- gallium arsenide (GaAs), defect pair of Te on the As site and Si on the As site, charge 0, atom: Te with 4 Ga at 2.66 to 2.71 Å, part of the defect: HSE06 ΔSCF on r2SCAN geometries (remark: such values missed their lab check, which had only other elements; one k-point can split like atoms by about 0.3 eV) ΔEB(Te 3d) relative to Te_As (q = +1) -0.29 eV
- reaction Ir(CH2CHCHCH2)(Cp)* → Ir(cyclo[CCHCHCHCH])(CH2CHCHCH2)* + H* on Ir(211) precovered with 5.5 H per nm², simulation cell of 1.82 nm² in the surface plane: RPBE//rev-vdW-DF2 forward activation barrier from the adsorbed reactant 1.38 eV, ETS − E(gas-phase reactant) 0.20 eV, transition-state destabilization relative to the clean surface, both energies referenced to the gas (positive = less stable) 1.69 eV
- cubic SiC (F-43m), S substituting for C at the Si core of a 30° Shockley partial, Burgers vector 1/6⟨112⟩, line along ⟨110⟩, glide plane (111), core structure: glide set, with its core atoms paired along the line, one defect per 12.3 Å of line: dielectric-dependent r2SCAN hybrid on r2SCAN geometries (remark: the same calculation in r2SCAN missed its lab check in Si) Eb to the dislocation (q = +2, Eb > 0 attractive) 0.82 eV
- anatase TiO2 (I41/amd) with F on 3.12% of the O sites (1.8×10²¹ cm⁻³), periodic array of neutral dopants, at the undoped r2SCAN lattice, no spin-orbit coupling: HSE06 on r2SCAN geometries (remark: not checked against measurements) ΔE on doping of the lowest split VBM level -0.146 eV, spectral weight of the lowest sublevel of the split valence band edge 20 %, dopant-induced energy shift of the second-lowest-lying state split from the valence-band edge -0.071 eV, SW of the 2nd-lowest VBM sublevel 69 %
- a shorted capacitor of polar (Pca21) ZrO2 (001) between W(110) electrodes, 8 cation planes thick, bcc W strained to fit the film, abrupt single-domain model, polarization counted from cubic fluorite, with 1/2 O removed for each outermost cation at its top interface, polarized away from the top interface: PBEsol on r2SCAN+rVV10 geometries (remark: not checked against measurements) ΔΦBn (top interface, vs. stoichiometric interface) -0.18 eV
- a-InZnO (In:Zn = 1:5), Zn atom (bonded to 4 O; 3.82 Å from the defect) at an O vacancy (charge 0; the missing O was bonded to 2 In and 2 Zn; nearest metals In at 1.2 Å, Zn at 2.0 Å, In at 2.5 Å, Zn at 2.7 Å and Zn at 3.6 Å): LAK on r2SCAN geometries (remark: such values missed their lab check; a learned potential made the glass) ⁶⁷Zn C_Q 13.0 MHz
- vacancy-compensated Ca-doped Pca2₁ HfO2, Ca on 6.25% of cation sites and vacancies on 3.12% of O sites, (111) layer under equibiaxial strain of +2%, one Hf30Ca2O62 special quasi-random cell, domain-wall-free switching with interchange of spacer and polar sublayers: HSE06 on r2SCAN+rVV10 geometries calculated electronic band gap (at the transition state) 5.50 eV
- a-GaZnO (Ga:Zn = 1:1), O atom (bonded to 3 Ga at 1.87 to 1.92 Å), defect-free quenched configuration #3: r²SCAN (remark: such values missed their lab check; a learned potential made the glass) ¹⁷O quadrupole coupling C_Q (eQV_zz/h) 5.95 MHz, asymmetry ηQ of the quadrupole coupling tensor 0.40